Simulation summary

SrCaPt₃Zn [R3m, no. 160], 15 GPa | r2SCAN meta-GGA | density of electronic states g(E) within roughly 0.2 eV on either side of the Fermi level 0.242 states/eV per atom
Sc₂Zn [I4/mmm, no. 139], keeping the Hf₂Zn lattice | OFR2 | density of electronic states g(E) within roughly 0.2 eV on either side of the Fermi level 1.295 states/eV per atom | mean Fermi speed 1.944 10⁵ m/s
MoGeSi [I4mm, no. 107] | WC | density of electronic states g(E) within roughly 0.2 eV on either side of the Fermi level 0.124 states/eV per atom
GeNb₃C₃Sn [Pmm2, no. 25] | r2SCAN+rVV10 | density of electronic states g(E) within roughly 0.2 eV on either side of the Fermi level 0.465 states/eV per atom